Simulation summary

Compound  System  Method  Remark  Result
fluorinated (1̄11) facet of m-HfO₂ carrying 18.3 F per square nanometre  ligand transfer F* + Al(CH3)3 → CH3* + AlF(CH3)2, which hands CH3 to a top Hf atom (originally bonded to 5 F and 3 O; already with 2 CH3 in place of as many F), 1.31 nm² surface cell  r²SCAN+rVV10  a surface atom is also pulled from its site; the starting surface has a lower form; the surface is metastable, as it has a lower form  zero-point correction to the reaction energy (from the separated reactants to the separated products) -0.01 eV
B migration toward the interior of θ-CuAl₂ at its Al-terminated (001) surface  1.4 × 10¹⁴ B atoms/cm², migration from the most favorable site no deeper than 2.15 Å to the most favorable one 2.15–5 Å deep  RPBE + harmonic transition-state theory on rescaled rev-vdW-DF2 geometries and vibrations  not checked against measurements  log10 of the rate constant in s⁻¹ (200 °C) 9.6; log10 of the rate constant in s⁻¹ (300 °C) 10.2; log10 of the rate constant in s⁻¹ (400 °C) 10.6
bare diamond(100), with symmetric dimers (2×1)  C atom (in C2H5S; bonded to 2 H, C and S) of reacted EtSH (split into C2H5S (on C) and H (on C)), coverage 0.99 per nm²  PBEsol ΔSCF on r²SCAN+rVV10 geometries  not checked against measurements; other products may be lower  core-level C 1s binding-energy shift (relative to C bonded to 2 H, C and S in gaseous EtSH) -1.02 eV
α-cristobalite SiO₂(101) with single silanols (one OH per surface Si) at 4.9 per nm²  reaction O-V(NEtMe)3* → O-VH(NEtMe)2* + MeN=CHMe (β-hydride elimination; following O-H* + V(NEtMe)4 → O-V(NEtMe)3* + HNEtMe; the grafted V is bonded to one O of the surface), 1.63 nm² surface cell  rev-vdW-DF2//r²SCAN+rVV10  not checked against measurements  activation barrier 1.70 eV; reverse barrier (from the adsorbed products) 0.40 eV; overall barrier (largest rise from any state to a later one, desorption included) 2.12 eV